Calculations on alpha-Ti₃Au (111) in Pm3̄m, #221 (11.6 Å thick film) with PBE yield a specific surface energy of 1.8 J/m². With PBEsol+D3(BJ), we obtain for a sheet of Cd3HgCl5Br3 in Cm (1 layer) an IP of 7.4 eV. With PET-OMAD-S (machine-learned potential), we obtain for the neutral silicon vacancy (V_Si) (site 2 of 8) in Ge₃Si₄ in P1, #1 (supercell size: 28 atoms, chemical potential limit: Si-rich) a formation energy of 2.5 eV. With vdW-DF2, we obtain for VTaO₅ (010) in P2₁/m, #11 (3.7 Å thick film) (remark: doubtful: it includes the strain energy of another functional's geometry) a specific surface energy of 0.6 J/m². Calculations on dimanganese antimonide (100) in P4/nmm, #129 (9.7 Å thick film) with PBEsol (remark: not the ground state) yield a magnetic moment of 2.0 μB per atom. With PBE, we obtain for a neutral N vacancy (site 3 of 4) in InAl3N4 in P3m1 (32-atom cell, from the pure elements) (remark: doubtful: it includes the strain energy of another functional's geometry) a formation energy of 5.2 eV. With PET-MAD-S 1.6 (machine-learned potential), we obtain for Al₅In₂AsSbP₅ in Cm, #8 a Hill shear modulus of 37.35 GPa, an E_Hill of 94.70 GPa, a highest Γ-point phonon frequency of the simulation cell of 434.1 cm⁻¹, a mixing energy relative to In₂Al₅AsSb₆ and In₂Al₅AsP₆ in the P1 structure of 24.90 meV/atom, a VRH Poisson's ratio of 0.268 and a Vickers hardness predicted by an empirical model of 5.640 GPa. Calculations on rock-salt tin telluride (110) in Fm3̄m, #225 (9.1 Å thick film) with r²SCAN yield a mean distance to the closest neighbouring atom of 2.972 Å, an extent of the slab's atomic coordinates along the surface normal of 6.862 Å and a smallest interatomic separation of 2.971 Å.